Formula, Symmetry, Case, Method, Remark, Result
Ga₂AlAs₃, "Imm2, No. 44", "(010)-oriented surface, 12.2 Å film", PBE, -, electron affinity (EA) 4.11 eV
Cs₂CuF₆, "Fm-3m, No. 225", "Nᵢ⁰, 36-atom cell", PBEsol, doubtful, electronic DOS in a window of about ±0.4 eV centered on the Fermi energy 0.415 states/eV per atom
NbSSe, "P6₃mc, No. 186", "ultrathin sheet, 3 layers", PBE, -, electronic DOS in a window of about ±0.2 eV centered on the Fermi energy 0.902 states/eV per atom
ordered Mg₀.₂₅Zn₀.₇₅O, "Cm, No. 8", under -2.4% of biaxial strain in the (11-20) plane, PBEsol, -, cell parameter a 5.488 angstrom; lattice constant b 3.338 angstrom; unit cell dimension c 10.10 angstrom